Formula, Space group, Case, Theory, Remark, Result, measured
non-crystalline SiCN hydrogenated to 21 at.% H (cell formula Si46N32C26H28), -, "reaction Si-N + HF → Si-F + H-N of one molecule with one Si-N bond, at one 1.79 Å bond picked for a low product, with the attacked Si bonded to 1 H and 3 N, and the leaving N to 3 Si at angles of 89° and 120° to the bond, at the transition state", r²SCAN+rVV10, the glass is a bond-switching model; the highest of 2 saddles, partial-Hessian imaginary frequency (remaining host atoms fixed) 304 cm-1; Si(attacked)–N(leaving) distance 1.83 Å; r(Si_attacked–F_molecule) 2.78 Å; d(F_molecule–H_transferred) 0.96 Å; interatomic distance between the departing N and the migrating H 2.01 Å, -
"initially bare Al(110), after adsorbing 4.4 O per nm²", -, 0.90 nm² cell, r²SCAN+rVV10, "a rebuilt layer, which a real surface needn't reach; from a provisional projection", "initial mean ICOHP of intact Al–Al backbonds, surface Al later bonded to 1 added O -1.94 eV; ⟨ICOHP⟩ of intact Al–Al backbonds, after modification, surface Al with 1 added O -1.83 eV", -
SiCl(CH3)3(ads) → Si(CH3)3(ads) + Cl(ads) on the Ir(111) surface, -, -, RPBE//rev-vdW-DF2, not checked against measurements, reaction energy at infinite separation of the adsorbed species -0.22 eV, -
the gas-phase reaction Ca(acac)2 + H2O → Ca(OH)(acac) + Hacac, -, acac: acetylacetonato, r²SCAN-D4//PBE0-D3(BJ), not checked against measurements, enthalpy of reaction at 298 K 123.6 kJ/mol, -
gas-phase dissociative electron attachment e⁻ + Si(nPr)F3 → SiF3⁻ + nPr, -, -, r²SCAN-D4//ωB97X-D3(BJ), not checked against measurements, "Eth (thermochemical, 0 K) 1.70 eV", -
Ti2CS, No. 194, r2SCAN structure, r²SCAN + Boltzmann transport with a constant mean free path, not checked against measurements, "relative resistivity change in a transverse magnetic field (orbital effect, averaged over three axes, B times mean free path of 100 T nm) 4.7 %; relative resistivity change in a transverse magnetic field (orbital effect, averaged over three axes, B times mean free path of 1000 T nm) 110 %; three-axis-averaged longitudinal orbital magnetoresistance at Bλ = 100 T·nm 2.5 %; three-axis-averaged longitudinal orbital magnetoresistance at Bλ = 1000 T·nm 34 %", -
glassy InGaZnO4, -, "O atom (bonded to 2 In and 2 Zn; 3.53 Å from the defect) at interstitial H (charge -1; as a hydroxyl; nearest metals Zn at 2.3 Å, In at 2.4 Å, Zn at 2.4 Å, Zn at 2.5 Å and Zn at 2.8 Å)", DFT (r2SCAN), "not checked against measurements; a learned potential made the glass; it may ionize in a larger cell; metals trap two of the electrons, and in HSE06 such forms are almost never as stable as charge +1; includes a lasting rearrangement of the glass; without the cell's charged background, about 0.2 eV higher per unit of positive charge; with the core hole its sign may differ", "initial-state chemical shift of the O 1s binding energy from its mean in the defect-free film 0.25 eV; O 1s BE shift (initial state only, same atom, defective minus pristine) -0.01 eV", -
β-silicon nitride, -, "C_N-Vac_N pair, charge -1, spin 1/2, on the N site with 3 Si at a mean 1.73 Å and the N site with 3 Si at a mean 1.74 Å, about Cs symmetry, nucleus: Si with 2 N at 1.77 Å and 1 C at 1.78 Å, 3.0 Å from the atom with the most spin", r²SCAN on HSE06 geometries, -, net spin within the atom's Voronoi cell 0.128 electrons, -
a-Al2O3 with a surface OH coverage of 7.2 per nm², -, "reaction [C6H6N]* + Mo(C6H6)2 → [C6H6N]Mo(C6H6)* + C6H6 at a full inhibitor layer of aniline (bound by aniline + OH* → C6H6N* + H2O; 4.5 per nm²), 1.11 nm² cell, gas at 10 Pa", transition-state theory on optB88-vdW//r²SCAN+rVV10, "not checked against measurements; a higher saddle may lie on the way; a structure isn't fully relaxed; from a constrained structure, not a true saddle; one patch of a glass that a learned potential made; the slab has a lower form; with estimated vibrations", "log10 of the net rate per site in s⁻¹ at 150 °C, ignoring competing reactions -55.6; log10 of the net rate per site in s⁻¹ at 250 °C, ignoring competing reactions -44.8; log10 of the net rate per site in s⁻¹ at 350 °C, ignoring competing reactions -37.4", -
ruthenium, No. 194, "step along [-12-10] on the (10-10) surface, unreconstructed, terrace ending in a close pair of planes, one layer high, from the vicinal (20-21) surface with terraces 8.5 Å wide, second lowest-energy edge termination in PBEsol, whose least coordinated atom is Ru with 6 neighbours", r²SCAN+rVV10 on rescaled PBEsol geometries, such dipoles came out smaller than the few measured ones, electric dipole moment of one repeat length of step (positive for work function change ΔΦ < 0) 0.303 D, -
dissociative ionization of gas-phase C2H5F by electron impact to give CH3CHF⁺ + H + 2e⁻, -, parent molecule: fluoroethane, r²SCAN-D4//ωB97X-D3(BJ), -, "Eth (thermochemical, 0 K) 11.90 eV", -
clean (001) face of TiSi2 in the C54 structure, -, "C atom (in C12H29N3Ta; bonded to N and 3 C) of reacted Ta(NtBu)(NEt2)3 (split into C12H29N3Ta (on Si and Ti) and C4H10N (on Si and Ti)), coverage 0.64 per nm²", r²SCAN ΔSCF on r²SCAN+rVV10 geometries, "its lab check passed, but had no case like this; the thin slab distorts; the surface is metastable, as it has a lower form; other products may be lower", Fermi-referenced C 1s XPS binding energy calibrated to a single measured peak 286.27 eV, -
dissociative ionization of gas-phase BClI2 by electron impact to give BI2⁺ + Cl + 2e⁻, -, -, ωB97M-V//ωB97X-D3(BJ), not checked against measurements, "Eth (thermochemical, 0 K) 11.79 eV", -
"indium zinc oxide (amorphous, 5 In per 1 Zn)", -, "O atom (bonded to 3 In; 2.72 Å from the defect) at an O vacancy (charge +2; the missing O was bonded to 3 In and 1 Zn; nearest metals Zn at 2.5 Å, In at 2.6 Å, In at 2.7 Å, In at 2.7 Å and In at 3.0 Å)", LAK on r²SCAN geometries, such values missed their lab check; a learned potential made the glass, C_Q(¹⁷O) 3.77 MHz, -
β-ZrF4(100) surface, -, "reaction Zr(OCH3)3* + F* → Zr vacancy + ZrF(OCH3)3(g) at a top Zr atom (originally bonded to 6 F), 1.54 nm² cell", r²SCAN+rVV10, not checked against measurements; a state may be metastable, ΔE_des of the etch product 4.10 eV, -
body-centered cubic molybdenum, -, -, RPBE, -, lattice parameter a 3.175 Å, "a = 3.147 Å (powder, 298 K, X-ray diffraction)"
decomposition of surface-bound SiClF2 to SiF2* and Cl* on Ru/Si-terminated CsCl-type RuSi (110), -, -, RPBE//rev-vdW-DF2, -, activation energy from the adsorbed reactant 0.83 eV, -
interstitial hydrogen near the interface of SiO2 with Si0.75Ge0.25(001) pseudomorphically strained to Si, -, "0.4 Å into the amorphous SiO2 from interface 1, bonded to 1 Si at charge +1, bonded to 1 Si at charge -1, Fermi level at the VBM of Si0.75Ge0.25, against H2 molecules", hybrid DFT (HSE06), one site in one model; not checked against measurements, "formation energy, charge state +1 -0.32 eV", -
gas-phase dissociative ionization e⁻ + BCl2(NHMe) → BCl2 + NHMe⁺ (rearranged) + 2 e⁻, -, -, r²SCAN-D4//ωB97X-D3(BJ), not checked against measurements, "Eth (thermochemical, 0 K) 11.42 eV", -
Pd, Fm-3m, "interstitial N, under 1 bar of N2, if no compound forms", RPBE on rescaled r²SCAN geometries, "the same calculation in r2SCAN missed its lab check on heats of solution; run without spin, though r2SCAN would give the crystal moments", base-10 logarithm of the solid solubility of nitrogen at 100 °C in atoms per matrix atom -26.7; base-10 logarithm of the solid solubility of nitrogen at 400 °C in atoms per matrix atom -16.6; base-10 logarithm of the solid solubility of nitrogen at 800 °C in atoms per matrix atom -11.8, -
first transition state in the aqueous cleavage of the Si-O bond of Si(OH)3-OSn(OH)3 (a cluster model of a silicate of Sn) by OH⁻, -, "3 further explicit waters, etchant at 1 mol/L, associative path; at this point: Si-O forms and 2 H transfers", ωB97M-V/SMD//B3LYP-D4, -, Si-O WBO (bond to leaving group) 0.62; partial charge on the central Si from IAO population analysis 1.86 e; IAO-derived partial atomic charge on the O being displaced -0.92 e; forming-bond Si–O Wiberg index 0.44, -
an O vacancy near the interface of amorphous Al2O3 on amorphous InGaZn4O7, -, "0.7 Å into the amorphous Al2O3 from interface 1, total charge +2, reaction: H in the O vacancy + H on a nearby anion → the vacancy + H2", HISS, one path at one site in one model; the H2 is bound to the site; the reactants have a lower arrangement; not checked against measurements, "Ea (forward) 0.02 eV; energy difference between final and initial states, E_f − Ei -0.72 eV", -
gas-phase HI activation by Mo(CO)5 through oxidative addition to yield MoHI(CO)5, -, -, ωB97X-D3(BJ), -, "atomic charge of Mo in the first reactant from Hirshfeld population analysis 0.27 e; I–H bond length (reacting bond, second reactant) 1.61 Å; I–H Mayer bond order in the second reactant (reacting bond) 0.99; q_Hirshfeld(I) in reactant 2 -0.06 e", -
monoclinic (P21/c) ZrO2 with Lu on 6.25% of the cation sites and compensating vacancies on 1.56% of the O sites, -, "clamped to the polar phase's (001) plane at -2% biaxial strain, in its own lowest orientation, one quasi-random Zr30Lu2O63 cell", r²SCAN+rVV10, not checked against measurements, "mean static relative permittivity at constant strain 18.4; out-of-plane static permittivity at fixed strain, long axis along the film normal and twofold axis in plane 15.9; average ion-clamped dielectric constant ε∞ 4.85; smallest principal static relative permittivity, strain-clamped 15.6; ε2^S (static, ε1^S ≤ ε2^S ≤ ε3^S, principal values) 19.3; greatest principal value of the static relative permittivity tensor at zero strain change 20.3", -